First-principles data

| crystal | space group | case | theory | remark | result |
|---|---|---|---|---|---|
| HfMo5 | #123 | - | r2SCAN | - | lowest optical phonon at the zone centre (negative if imaginary) 81.42 cm⁻¹ |
| Pb2SnS2Se | #156 | - | LDA | - | lowest optical phonon at the zone centre (negative if imaginary) 42.39 cm⁻¹ |
| GeSi2 | #141 | under uniaxial strain of -1% in the [100] direction | r2SCAN | - | lowest optical phonon at the zone centre (negative if imaginary) 109.0 cm⁻¹; mean lattice thermal conductivity at 300 K 70.33 W/(m K); lattice thermal conductivity across the c axis at 300 K 79.47 W/(m K); mean lattice thermal conductivity at 300 K with a single isotope of each element 82.83 W/(m K) |
| CoPt2Ni2 | #107 | - | PBEsol | - | lowest optical phonon at the zone centre (negative if imaginary) 79.70 cm⁻¹ |
| LiO | P42/mnm | at 6 GPa | r2SCAN | doubtful: two programs disagree under PBEsol | lowest optical phonon at the zone centre (negative if imaginary) 49.75 cm⁻¹ |
| InGaS2 | P21/m | +2.4% biaxial strain in the (010) plane | HSE06 | - | lowest optical phonon at the zone centre (negative if imaginary) 36.55 cm⁻¹ |
| LaCu2Ga | #166 | - | HSE06 | - | lowest optical phonon at the zone centre (negative if imaginary) 56.50 cm⁻¹ |
| Be6ZnS2Se5 | #160 | - | PBEsol | - | lowest optical phonon at the zone centre (negative if imaginary) 43.63 cm⁻¹ |
| 1T-HfSe2 | - | biaxial ε_∥ = -2.4%, (0001) plane | r2SCAN+D3(BJ) | - | lowest optical phonon at the zone centre (negative if imaginary) 105.3 cm⁻¹; mean lattice thermal conductivity at 300 K 10.50 W/(m K); lattice thermal conductivity across the c axis at 300 K 14.81 W/(m K); mean lattice thermal conductivity at 300 K with a single isotope of each element 10.65 W/(m K) |
| Mg2CuAlSe4 | #121 | - | r2SCAN | - | lowest optical phonon at the zone centre (negative if imaginary) 67.88 cm⁻¹ |
| Cd2Ni3Si | #166 | in the unit cell of Mg2Ni3Si | PET-OMat-S (machine-learned potential) | - | lowest optical phonon at the zone centre (negative if imaginary) 110.0 cm⁻¹ |
| Na3In3SeS5 | #157 | under an applied pressure of 1 GPa | HSE06 | - | lowest optical phonon at the zone centre (negative if imaginary) 82.70 cm⁻¹ |
| Pb2IrO3 | #71 | - | SevenNet-0 (machine-learned potential) | - | lowest optical phonon at the zone centre (negative if imaginary) -68.32 cm⁻¹ |
| SiC | Imm2 | at 16 GPa | PET-MAD-S 1.6 (machine-learned potential) | - | lowest optical phonon at the zone centre (negative if imaginary) 336.4 cm⁻¹ |
| Ba10MgCd | I4/mmm | - | r2SCAN | - | lowest optical phonon at the zone centre (negative if imaginary) 22.53 cm⁻¹ |
| LaPtO4 | #2 | in the unit cell of LaNiO4 | r2SCAN | - | lowest optical phonon at the zone centre (negative if imaginary) 80.46 cm⁻¹ |
| D019 Fe3Sn | #194 | biaxially strained by +2.4% in the (0001) plane, cell otherwise fixed | PBEsol | - | lowest optical phonon at the zone centre (negative if imaginary) 102.8 cm⁻¹ |
| ZrRu4Si3 | P4/mmm | - | MACE-MPA-0 (machine-learned potential) | - | lowest optical phonon at the zone centre (negative if imaginary) 114.0 cm⁻¹ |
| SnZn4Se5 | #119 | - | r2SCAN | doubtful: two programs disagree under PBEsol | lowest optical phonon at the zone centre (negative if imaginary) -31.27 cm⁻¹ |
| tetragonal LaVO4 | I41/amd | - | PBEsol | - | lowest optical phonon at the zone centre (negative if imaginary) 80.50 cm⁻¹; mean lattice thermal conductivity at 300 K 7.859 W/(m K); lattice thermal conductivity across the c axis at 300 K 7.057 W/(m K); lattice thermal conductivity along the c axis at 300 K 9.461 W/(m K); mean lattice thermal conductivity at 300 K with a single isotope of each element 7.864 W/(m K) |
| Y6Zn3AlGa2 | #71 | under uniaxial strain of +3.6% in the [001] direction | PET-OMat-S (machine-learned potential) | - | lowest optical phonon at the zone centre (negative if imaginary) 57.77 cm⁻¹ |
| Cs2YbCl4 | I4/mmm | at 3 GPa | r2SCAN | - | lowest optical phonon at the zone centre (negative if imaginary) 46.06 cm⁻¹ |
| Rb4NaH5 | #166 | - | PBEsol | - | lowest optical phonon at the zone centre (negative if imaginary) 34.70 cm⁻¹; mean electronic relative permittivity 3.072; long-wavelength refractive index (mean over directions) 1.753; birefringence (extraordinary less ordinary index) 0.001 |
| Ga4Al4TeSe7 | #156 | under uniaxial strain of +2% in the [11-20] direction | rVV10 | - | lowest optical phonon at the zone centre (negative if imaginary) 11.82 cm⁻¹ |
| PdTe5 | #10 | sheared by +1.8% between the [100] and [010] axes | r2SCAN | - | lowest optical phonon at the zone centre (negative if imaginary) 49.80 cm⁻¹ |
| KBrF2 | P63/mmc | - | r2SCAN | - | lowest optical phonon at the zone centre (negative if imaginary) -25.79 cm⁻¹; mean electronic relative permittivity 2.155; long-wavelength refractive index (mean over directions) 1.468; birefringence (extraordinary less ordinary index) 0.222 |
| HfNbSi | #46 | - | HSE06 | - | lowest optical phonon at the zone centre (negative if imaginary) 124.0 cm⁻¹ |
| ZrSe | #187 | in the unit cell of ZrTe | PBEsol | - | lowest optical phonon at the zone centre (negative if imaginary) 132.5 cm⁻¹ |
| CdHg3Te4 | #160 | under an applied pressure of 1.5 GPa | PET-MAD-S 1.6 (machine-learned potential) | - | lowest optical phonon at the zone centre (negative if imaginary) 13.71 cm⁻¹ |
| SrPtSn2Si | I4mm | on the lattice of BaPtSn2Si | PBEsol | - | lowest optical phonon at the zone centre (negative if imaginary) 76.50 cm⁻¹ |
| BaMgOS | P63mc | - | SevenNet-l3i5 (machine-learned potential) | - | lowest optical phonon at the zone centre (negative if imaginary) 49.06 cm⁻¹ |
| MgCd2S2Te | #156 | - | HSE06 | - | lowest optical phonon at the zone centre (negative if imaginary) 35.16 cm⁻¹ |